Zr in P63/mmc, Al migration by the vacancy mechanism, on Zr's site, paired with a vacancy of Zr
functional: r²SCAN
Al magnetic moment in the lowest-energy configuration: 0.0 Bohr magnetons
ground-state relaxation volume: -18.7 Å³
minimum Al-Zr distance in the ground state: 3.08 Å

pentatitanium trisilicide in P6$_3$/mcm, Al hopping between interstitial positions
functional: r²SCAN
Al magnetic moment in the lowest-energy configuration: 0.0 Bohr magnetons
ground-state relaxation volume: 16.6 Å³
minimum Al-Ti distance in the ground state: 2.65 Å
minimum Al-Si distance in the ground state: 2.92 Å

dititanium nitride in P4$_2$/mnm, Al incorporated on the Ti sublattice
functional: r²SCAN
local magnetic moment on Al: 0.0 Bohr magnetons
V$_{rel}$: -1.8 Å³
closest Al-N contact: 2.02 Å